O-covered Mo(110) (0.50 ML, threefold sites, 2×1), surface Mo atom (bonded to O and 10 Mo, and to C of the adsorbate; 1.1 Å below the adsorbate-free surface's top heavy atom; one of 2 alike) beside the adsorbed product of the step InMe3 → InMe2* + Me*, surface concentration Γ = 0.89 nm⁻² | RPBE ΔSCF on r²SCAN+rVV10 geometries (remark: its lab check passed, but had no case like this; the product may have lower forms) | Mo 3d5/2 core-level binding energy (CLBE, Fermi-level reference, aligned to one measured peak) 228.06 eV | binding energy offset of the molybdenum 3d5/2 photoemission peak from the substrate's own peak 0.16 eV